compound, space group, system, theory, remark, result
Ge4Se3S, P-1, "Ga on Ge's site, an ordered alloy, on the 2i site with 1 S + 2 Se neighbours at a mean 2.53 Å", r²SCAN+rVV10, -, minimum Ga–S interatomic distance in charge state +1 2.26 Å; displacement of Ga from the lattice site in charge state +1 0.69 Å; minimum Ga–S interatomic distance in charge state 0 2.45 Å; displacement of Ga from the lattice site in charge state 0 0.10 Å
tetragonal (P42/nmc) Hf0.75Zr0.25O2 with Ga on 12.5% of the cation sites and compensating vacancies on 3.12% of the O sites, -, "stress-free, one quasi-random Hf21Zr7Ga4O62 cell", r²SCAN+rVV10, "this method missed its lab check; the tetragonal cell is distorted, and is tetragonal only on average", "εr^S (static, mean) 26.9; ε_min^S (static, smallest principal value) 23.9; middle eigenvalue of the static dielectric tensor at fixed strain 27.5; largest principal low-frequency dielectric constant, clamped (fixed strain) 29.4"
bulk diffusion of Ru in fcc Ir, -, -, RPBE, the same calculation in r2SCAN missed its lab check; not relaxed in its magnetic state, activation energy for diffusion (including any defect formation energy) 4.26 eV
amorphous Ga-Zn-O with Ga:Zn = 2:1, -, "Zn atom (bonded to 4 O; 3.70 Å from the defect) at an O vacancy (charge 0; the missing O was bonded to 3 Ga; nearest metals Ga at 1.4 Å, Ga at 2.2 Å, Ga at 2.8 Å, Zn at 3.3 Å and Ga at 3.3 Å)", r²SCAN, not checked against measurements; a learned potential made the glass; with the core hole its sign may differ, "initial-state Zn 1s core-level shift (CLS) from the mean Zn binding energy in the defect-free film 0.03 eV; initial-state contribution to the Zn 1s binding energy shift, referenced to the same atom with no defect present 0.19 eV"